DFT results

rhombohedral Cu2O3 in R-3c by r2SCAN -> magnon band width 195 meV, largest spin-wave velocity 58 km s⁻¹, spin-wave velocity along the slowest direction 17 km s⁻¹